First-principles data

Compound & Space group & Theory & Result \\
\hline
tetragonal La2HfIr4Si3 & P-4m2 & DFT-r2SCAN & average Bader volume per La atom 19.8 Å³; average Bader volume per Hf atom 13.7 Å³; average Bader volume per Ir atom 23.2 Å³; average Bader volume per Si atom 13.1 Å³ \\
YPSe4 & P-1 & r2SCAN+rVV10 & average Bader volume per Y atom 15.5 Å³; average Bader volume per P atom 14.6 Å³; average Bader volume per Se atom 32.9 Å³ \\
Y2FeCo3Si4 & P-4m2 & DFT-r2SCAN & average Bader volume per Y atom 14.1 Å³; average Bader volume per Fe atom 13.6 Å³; average Bader volume per Co atom 14.0 Å³; average Bader volume per Si atom 15.3 Å³ \\
monoclinic C10H8Hg2N6S4 & C2/c & r2SCAN+rVV10 & average Bader volume per Hg atom 22.9 Å³; average Bader volume per C atom 9.9 Å³; average Bader volume per N atom 18.1 Å³; average Bader volume per H atom 6.2 Å³; average Bader volume per S atom 25.9 Å³ \\
β-HgB4O7 & - & DFT-r2SCAN & average Bader volume per Hg atom 17.2 Å³; average Bader volume per B atom 1.1 Å³; average Bader volume per O atom 10.9 Å³ \\
monoclinic LiCrF4 & P21/c & r2SCAN+U & average Bader volume per Li atom 3.0 Å³; average Bader volume per Cr atom 7.5 Å³; average Bader volume per F atom 13.2 Å³ \\
La5Cu5O13 & P4/m & DFT-r2SCAN & average Bader volume per La atom 17.4 Å³; average Bader volume per Cu atom 9.0 Å³; average Bader volume per O atom 11.4 Å³ \\
MgTa3Ru4 & Pmmm & DFT-r2SCAN & average Bader volume per Mg atom 5.0 Å³; average Bader volume per Ta atom 13.4 Å³; average Bader volume per Ru atom 19.6 Å³ \\
tetragonal SrAg8Ga4 & I4/mmm & DFT-r2SCAN & average Bader volume per Sr atom 18.3 Å³; average Bader volume per Ag atom 19.3 Å³; average Bader volume per Ga atom 16.1 Å³ \\
orthorhombic La2Ga3Ge & Fmmm & DFT-r2SCAN & average Bader volume per La atom 24.1 Å³; average Bader volume per Ga atom 22.4 Å³; average Bader volume per Ge atom 25.6 Å³ \\
Sc2PtAl3 & R-3m & DFT-r2SCAN & average Bader volume per Sc atom 12.0 Å³; average Bader volume per Pt atom 33.4 Å³; average Bader volume per Al atom 15.4 Å³ \\
triclinic C13H14OS & P-1 & r2SCAN+rVV10 & average Bader volume per C atom 9.7 Å³; average Bader volume per H atom 6.6 Å³; average Bader volume per O atom 14.1 Å³; average Bader volume per S atom 31.8 Å³ \\
monoclinic Ca3Al2N4 & C2/m & DFT-r2SCAN & average Bader volume per Ca atom 12.7 Å³; average Bader volume per Al atom 4.3 Å³; average Bader volume per N atom 19.9 Å³ \\
C8H4FNO2 & P21/c & r2SCAN+rVV10 & average Bader volume per C atom 8.7 Å³; average Bader volume per H atom 5.2 Å³; average Bader volume per O atom 18.7 Å³; average Bader volume per N atom 13.2 Å³; average Bader volume per F atom 16.4 Å³ \\
orthorhombic Rh5PdPt6 & Immm & DFT-r2SCAN & average Bader volume per Rh atom 13.6 Å³; average Bader volume per Pd atom 13.8 Å³; average Bader volume per Pt atom 15.8 Å³ \\
RaNi3V2O8(OH)2 & R-3m & r2SCAN+U & average Bader volume per Ra atom 28.6 Å³; average Bader volume per Ni atom 8.5 Å³; average Bader volume per V atom 7.5 Å³; average Bader volume per O atom 13.9 Å³; average Bader volume per H atom 1.6 Å³ \\